{"formula": "clean C54-TiSi2(001)", "case": "Si atom (in Br2Si; bonded to 2 Br, and to 2 Si and 2 Ti of the surface) of reacted SiBr4 (split into Br2Si (on Si and Ti) and 2 × Br (on Ti)), 0.64 nm⁻² coverage", "xc": "r2SCAN on r2SCAN+rVV10 geometries", "remark": "the thin slab distorts; the surface is metastable, as it has a lower form; other products may be lower", "ground-state q_Bader(Si) [e]": 0.34, "net Bader charge of the core-ionized silicon atom, core-hole charge included [e]": -0.80, "increase in the adsorbate's Bader electron population with the core hole (an overestimate of the charge transfer)": 1.67}
{"formula": "bare (0001) face of beta-Si3N4", "case": "surface Si atom (bonded to H and 3 N; 0.2 Å below the adsorbate-free surface's top heavy atom) beside reacted AsH3 (split into AsH (on N and Si), H (on Si) and H (on N)), 0.67 nm⁻² coverage", "xc": "r2SCAN on r2SCAN+rVV10 geometries", "remark": "the surface is metastable, as it has a lower form; other products may be lower", "ground-state q_Bader(Si) [e]": 2.97, "net Bader charge of the core-ionized silicon atom, core-hole charge included [e]": 2.73}
{"formula": "bare (-111) surface of monoclinic HfO2", "case": "Si atom (bonded to 3 H and Si) of intact adsorbed Si2H6, 0.76 nm⁻² coverage", "xc": "r2SCAN on r2SCAN+rVV10 geometries", "remark": "at best metastable, as a reacted form is lower", "ground-state q_Bader(Si) [e]": 1.60, "net Bader charge of the core-ionized silicon atom, core-hole charge included [e]": 0.92, "increase in the adsorbate's Bader electron population with the core hole (an overestimate of the charge transfer)": 0.22}
{"formula": "Ge(100)-p(2×2) (clean, buckled dimers)", "case": "Si atom (in Cl2Si; bonded to 2 Cl, and to 2 Ge of the surface) of the adsorbed product of the step SiCl3* → SiCl2* + Cl* (earlier: Si2Cl6 dissociates at its bond to SiCl3; SiCl3 = trichlorosilyl), 0.78 nm⁻² coverage", "xc": "r2SCAN on r2SCAN+rVV10 geometries", "remark": "the product may have lower forms", "ground-state q_Bader(Si) [e]": 1.54, "net Bader charge of the core-ionized silicon atom, core-hole charge included [e]": 0.87, "increase in the adsorbate's Bader electron population with the core hole (an overestimate of the charge transfer)": 0.97}
{"formula": "hydroxylated (001) surface of anatase TiO2 with 4.7 terminal OH groups per nm²", "case": "Si atom (in C4H13N2Si; bonded to H and 2 N, and to O of the surface) of the adsorbed product of the step O-H* + SiH(NMe2)3 → O-SiH(NMe2)2* + HNMe2, 0.78 nm⁻² coverage", "xc": "r2SCAN on r2SCAN+rVV10 geometries", "remark": "the real surface's full reconstruction is left out; the product may have lower forms", "ground-state q_Bader(Si) [e]": 3.01, "net Bader charge of the core-ionized silicon atom, core-hole charge included [e]": 2.81, "increase in the adsorbate's Bader electron population with the core hole (an overestimate of the charge transfer)": 0.26}
{"formula": "4H-SiC", "case": "Al_Si–P_Si, 4H polytype, 0 charge state, Si site with 4 C neighbors at 1.88–1.89 Å", "xc": "DFT (r2SCAN)", "average net Bader charge of 3 silicon atoms at a distance of 4.1 Å from the defect centre [e]": 2.74, "net Bader charge of one silicon atom located 4.6 Å from the centre of the defect [e]": 2.74}
{"formula": "bare Pnma-NiSi(010) (shortest cell edge along b)", "case": "surface Si atom (bonded to 4 Ni and Si, and to C of the adsorbate; level with the adsorbate-free surface's top heavy atom) beside intact adsorbed Ru(EtCp)2, 0.44 nm⁻² coverage", "xc": "r2SCAN on r2SCAN+rVV10 geometries", "remark": "the thin slab distorts; the surface is metastable, as it has a lower form; partly dissociated, with a bond stretched by over 18%", "ground-state q_Bader(Si) [e]": 0.84, "net Bader charge of the core-ionized silicon atom, core-hole charge included [e]": -0.03}
{"formula": "dried amorphous SiO2, with strained, exposed Si and 1.4 free OH per nm²", "case": "surface Si atom (bonded to 4 O, and to Cl of the adsorbate; 1.4 Å below the adsorbate-free surface's top heavy atom) beside intact adsorbed HfCp2Cl2, coverage 0.69 per nm²", "xc": "r2SCAN on r2SCAN+rVV10 geometries", "remark": "one small patch, and a learned potential made the glass; the surface is metastable, as it has a lower form", "ground-state q_Bader(Si) [e]": 3.18, "net Bader charge of the core-ionized silicon atom, core-hole charge included [e]": 3.13}
{"formula": "bare monoclinic ZrO2(-111)", "case": "Si atom (bonded to 4 O, and to O of the surface) of intact adsorbed Si(OEt)4, coverage 0.75 per nm²", "xc": "r2SCAN on r2SCAN+rVV10 geometries", "ground-state q_Bader(Si) [e]": 3.21, "net Bader charge of the core-ionized silicon atom, core-hole charge included [e]": 3.33, "increase in the adsorbate's Bader electron population with the core hole (an overestimate of the charge transfer)": 0.28}
{"formula": "bare Au(111)", "case": "Si atom (in C3H9Si; bonded to 3 C, and to Au of the surface) of the adsorbed product of the step SiMe3(NMe2) → SiMe3* + NMe2*, coverage 0.86 per nm²", "xc": "r2SCAN on r2SCAN+rVV10 geometries", "remark": "the real surface's full reconstruction is left out; the product may have lower forms", "ground-state q_Bader(Si) [e]": 2.56, "net Bader charge of the core-ionized silicon atom, core-hole charge included [e]": 1.47, "increase in the adsorbate's Bader electron population with the core hole (an overestimate of the charge transfer)": 1.09}
{"formula": "Si0.5Ge0.5(100) with Si–OH and Ge–H on every dimer, alternating sides along the dimer row", "case": "surface Si atom (bonded to O, Si and Ge, and to C of the adsorbate; 1.4 Å below the adsorbate-free surface's top heavy atom) beside reacted ZnEt2 (split into C2H5Zn (on Ge and O) and C2H5 (on Si)), 0.82 nm⁻² coverage", "xc": "r2SCAN on r2SCAN+rVV10 geometries", "remark": "one random arrangement of the alloy; other products may be lower", "ground-state q_Bader(Si) [e]": 1.56, "net Bader charge of the core-ionized silicon atom, core-hole charge included [e]": 0.64}
{"formula": "clean Al(111)", "case": "Si atom (in SiH3; bonded to 3 H, and to Al of the surface) of the adsorbed product of the step SiH3(NiPr2) → SiH3* + NiPr2*, 0.91 nm⁻² coverage", "xc": "r2SCAN on r2SCAN+rVV10 geometries", "remark": "the product may have lower forms", "ground-state q_Bader(Si) [e]": 1.38, "net Bader charge of the core-ionized silicon atom, core-hole charge included [e]": 0.78, "increase in the adsorbate's Bader electron population with the core hole (an overestimate of the charge transfer)": 0.62}
{"formula": "an extra Si atom in amorphous NbN", "case": "relaxed from the largest voids, mean over sites", "xc": "DFT (r2SCAN)", "remark": "a learned potential made the glass", "Bader charge of Si at the transition state of the easiest hop [e]": 0.85, "Bader volume of Si at the saddle point of the lowest-barrier hop [Å³]": 13.2, "magnetic moment of Si at the saddle point of the lowest-barrier hop [Bohr magnetons]": 0, "NN distance of Si (saddle point, lowest-barrier hop) [angstrom]": 1.85}
{"formula": "AlN(0001) with 75% F coverage relative to the top-layer Al sites", "case": "Si atom (bonded to 2 H and 2 Cl) of intact adsorbed SiH2Cl2, 1.00 nm⁻² coverage", "xc": "r2SCAN on r2SCAN+rVV10 geometries", "remark": "the slab has an unscreened polarization field; at best metastable, as a reacted form is lower; a bond of the surface opens", "ground-state q_Bader(Si) [e]": 2.70, "net Bader charge of the core-ionized silicon atom, core-hole charge included [e]": 1.93, "increase in the adsorbate's Bader electron population with the core hole (an overestimate of the charge transfer)": 0.18}
{"formula": "bare Si(111), with adatoms and rest atoms (2×2)", "case": "surface Si atom (bonded to 4 Si, and to O of the adsorbate; 0.2 Å above the adsorbate-free surface's top heavy atom) beside intact adsorbed acetylacetone (enol), coverage 0.65 per nm²", "xc": "r2SCAN on r2SCAN+rVV10 geometries", "remark": "the real surface's full reconstruction is left out; at best metastable, as a reacted form is lower", "ground-state q_Bader(Si) [e]": 0.78, "net Bader charge of the core-ionized silicon atom, core-hole charge included [e]": 0.02}
{"formula": "clean Co(0001)", "case": "Si atom (in ClHSi; bonded to H and Cl, and to 3 Co of the surface) of reacted SiH3Cl (split into ClH2Si (on Co) and H (on Co)), 1.19 nm⁻² coverage", "xc": "r2SCAN on r2SCAN+rVV10 geometries", "remark": "other products may be lower", "ground-state q_Bader(Si) [e]": 1.67, "net Bader charge of the core-ionized silicon atom, core-hole charge included [e]": 0.62, "increase in the adsorbate's Bader electron population with the core hole (an overestimate of the charge transfer)": 1.53}
{"formula": "clean Cu2O(111)", "case": "Si atom (in H8NSi3; bonded to 2 H and N, and to O of the surface) of reacted trisilylamine (split into H8NSi3 (on Cu and O) and H (on Cu)), 0.81 nm⁻² coverage", "xc": "r2SCAN on r2SCAN+rVV10 geometries", "remark": "another termination may be more stable; the surface is metastable, as it has a lower form; other products may be lower", "ground-state q_Bader(Si) [e]": 2.89, "net Bader charge of the core-ionized silicon atom, core-hole charge included [e]": 2.44, "increase in the adsorbate's Bader electron population with the core hole (an overestimate of the charge transfer)": 0.36}
{"formula": "surface-hydroxylated (0001) α-Al2O3 (areal density of bridging OH = 15.3 nm⁻²)", "case": "Si atom (in a molecule with no bond to the surface; bonded to O and 3 C) of intact adsorbed SiMe3(OEt), 0.73 nm⁻² coverage", "xc": "r2SCAN on r2SCAN+rVV10 geometries", "ground-state q_Bader(Si) [e]": 2.91, "net Bader charge of the core-ionized silicon atom, core-hole charge included [e]": 2.21, "increase in the adsorbate's Bader electron population with the core hole (an overestimate of the charge transfer)": 0.06}
{"formula": "bixbyite In2O3", "case": "Si_In–Zn_In, charge 0, on the In site with 6 O at 2.13 to 2.23 Å, atom: Si with 4 O at 1.65 to 1.70 Å, part of the defect", "xc": "DFT (r2SCAN)", "Si Bader charge q (ground state) [e]": 3.18}